Calculated properties

At the r²SCAN+rVV10 level, CoRu₂S₆ (P6₃/mcm) shows a largest atomic moment of 1.97 μB, a magnetisation of 0.00 T and a size of the spin polarisation at Fermi level of 0.00 %.
According to r2SCAN, Co₂NiAl₄ (P4/mmm) has a largest atomic moment of 0.82 μB, a magnetisation of 0.00 T, a size of the spin polarisation at Fermi level of 0.00 % and a lead of parallel spins over the best other order of -11 meV per magnetic atom.
According to r2SCAN, NaSrNbVO₆ (Fdd2) has a largest atomic moment of 0.68 μB, a magnetisation of 0.00 T and a lead of parallel spins over the best other order of -4 meV per magnetic atom.
At the r2SCAN level, Mn₃C₂N (P6̄m2) shows a largest atomic moment of 2.27 μB, a magnetisation of 0.00 T, a size of the spin polarisation at Fermi level of 0.00 % and a lead of parallel spins over the best other order of -93 meV per magnetic atom.
According to r²SCAN+U, FeGa₆CrO₁₂ (C2/c) has a largest atomic moment of 3.77 μB, a magnetisation of 0.00 T and a lead of parallel spins over the best other order of -37 meV per magnetic atom.
According to r²SCAN+U+rVV10, CrNbO₅ (P2₁/c) (remark: the magnetic order is undecided) has a largest atomic moment of 0.81 μB and a lead of parallel spins over the best other order of 0.2 meV per magnetic atom.
At the r2SCAN level, CoIr (I41/amd) shows a largest atomic moment of 1.86 μB, a magnetisation of 0.86 T, a size of the spin polarisation at Fermi level of 27 % and a lead of parallel spins over the best other order of 4 meV per magnetic atom.
According to r2SCAN, TcMn2Os (P4/mmm) has a largest atomic moment of 3.23 μB, a magnetisation of 1.11 T, a size of the spin polarisation at Fermi level of 78 % and a lead of parallel spins over the best other order of 84 meV per magnetic atom.
According to r2SCAN, LaYC2 (Pmn21) (remark: the magnetic order is undecided) has a largest atomic moment of 0.02 μB, a magnetisation of 0.02 T and a size of the spin polarisation at Fermi level of 15 %.
At the r2SCAN level, Al2RhO5 (P4/mmm) (remark: the magnetic order is undecided) shows a largest atomic moment of 0.69 μB, a magnetisation of 0.00 T, a size of the spin polarisation at Fermi level of 0.00 % and a lead of parallel spins over the best other order of -1 meV per magnetic atom.
At the r²SCAN+rVV10 level, La₂ZnNiS₆ (P1) shows a largest atomic moment of 1.11 μB, a magnetisation of 0.01 T and a size of the spin polarisation at Fermi level of 20 %.
At the r2SCAN level, VMoCoAgZnSi (P1) shows a largest atomic moment of 1.89 μB.
At the SCAN level, LaMnGa₃ (Pm3̄m) shows a largest atomic moment of 2.15 μB, a magnetisation of 0.00 T, a size of the spin polarisation at Fermi level of 0.00 % and a lead of parallel spins over the best other order of -246 meV per magnetic atom.
At the revTPSS level, Mg3Co2 (P4132) shows a largest atomic moment of 1.47 μB, a magnetisation of 0.41 T, a size of the spin polarisation at Fermi level of 8 % and a lead of parallel spins over the best other order of 51 meV per magnetic atom.
At the r2SCAN level, TiPd4Cu3 (Im-3m) shows a largest atomic moment of 0.42 μB, a magnetisation of 0.07 T, a size of the spin polarisation at Fermi level of 49 % and a lead of parallel spins over the best other order of 15 meV per magnetic atom.
According to r²SCAN+rVV10, Sr₂SnC₃ (P1̄) (remark: the magnetic order is undecided) has a largest atomic moment of 0.06 μB, a magnetisation of 0.02 T and a size of the spin polarisation at Fermi level of 2 %.